Within HSE06, SrGeF6 in R-3 is found to have a calculated VBM–CBM gap of 8.74 eV.
Ni4Sn3Sb in Cm was studied in r²SCAN, where its volume per atom equals 17.0 Å^3/atom.